Calculated properties

When W3S5Te [Cm] is calculated with HSE06+D3, the avg. distance from S to its 3 NNs is 2.394 Å.
When HgSb2S2Cl2 [C2/m] is calculated with PBEsol, the avg. distance from S to its 3 NNs is 2.604 Å.
We ran r2SCAN+D3(BJ) on NbSn2Se3S3 [Cm] and found that its avg. distance from S to its 3 NNs is 2.552 Å and its avg. distance from Se to its 3 NNs is 2.687 Å.
When RhSb3Se3S5 [Cm] is calculated with r2SCAN+D3(BJ), the avg. distance from S to its 3 NNs is 2.533 Å and the avg. distance from Se to its 3 NNs is 2.698 Å.
We ran r2SCAN+D3(BJ) on InGa2S2Se [Cm] and found that its avg. distance from S to its 3 NNs is 2.411 Å.
When ordered ZnIn2Se2.5S1.5 [Pm] is calculated with rev-vdW-DF2, the avg. distance from S to its 3 NNs is 2.529 Å and the avg. distance from Se to its 3 NNs is 2.625 Å.
We ran HSE06+D3 on Sn2PtSe4S2 [C2/m] and found that its avg. distance from S to its 3 NNs is 2.458 Å and its avg. distance from Se to its 3 NNs is 2.646 Å.
We ran r²SCAN on ordered PbGe4Se1.5S0.5Te3 [Cm] and found that its avg. distance from S to its 3 NNs is 2.519 Å and its avg. distance from Se to its 3 NNs is 2.721 Å.
When TaMo2S6 (tantalum molybdenum sulfide) [Cm] is calculated with r2SCAN+D3(BJ), the avg. distance from S to its 3 NNs is 2.420 Å.
When ordered HfSe0.25S0.75Te [Cm] is calculated with r2SCAN+D3(BJ), the avg. distance from S to its 3 NNs is 2.545 Å and the avg. distance from Se to its 3 NNs is 2.672 Å.
We ran HSE06 on Cu2HgSiSeSTe2 [Cm] and found that its avg. distance from S to its 3 NNs is 2.251 Å and its avg. distance from Se to its 3 NNs is 2.446 Å.
When TiSn2TaSe6S2 [Pm] is calculated with r2SCAN+D3(BJ), the avg. distance from S to its 3 NNs is 2.540 Å and the avg. distance from Se to its 3 NNs is 2.661 Å.
When As4Se3SBr4 [Cm] is calculated with HSE06+D3, the avg. distance from S to its 3 NNs is 2.437 Å and the avg. distance from Se to its 3 NNs is 2.579 Å.
When W2MoSe3STe2 [Cm] is calculated with HSE06+D3, the avg. distance from S to its 3 NNs is 2.403 Å and the avg. distance from Se to its 3 NNs is 2.520 Å.
When Cs4Co2SeS3F2 [Cm] is calculated with HSE06, the avg. distance from S to its 3 NNs is 2.389 Å and the avg. distance from Se to its 3 NNs is 2.456 Å.
When HfTiSnSe3S3 [Cm] is calculated with HSE06+D3, the avg. distance from S to its 3 NNs is 2.511 Å and the avg. distance from Se to its 3 NNs is 2.635 Å.